First-principles data

BiGaGe7O18 [P-1] was studied in HSE06, where its density-of-states mass of the electrons in HSE06 equals 0.33 mₑ, its complexity factor of the electrons in HSE06 equals 0.9, its electron mass in HSE06, in the lightest direction equals 0.30 mₑ, its electron mass in HSE06, in the heaviest direction equals 0.41 mₑ, its least vertical distance from the electrons' band to the next, near its edge, in HSE06 equals 0.27 eV and its assured complexity factor of the electrons in HSE06 equals 0.9.
CdIn2GeN4 [Pmn21] (carriers: electrons) was studied in HSE06 with spin-orbit coupling where it matters, at 300 K, where its density-of-states mass of the electrons in HSE06 equals 0.13 mₑ.
Within HSE06 with spin-orbit coupling where it matters, at 300 K, orthorhombic ZnInNS [Pca2₁, No. 29] (carriers: electrons) is found to have a density-of-states mass of the electrons in HSE06 of 0.15 mₑ.
Within HSE06 with spin-orbit coupling where it matters, at 300 K, tetragonal HgCdS₂ [I-42d, No. 122] is found to have a density-of-states mass of the electrons in HSE06 of 0.12 mₑ.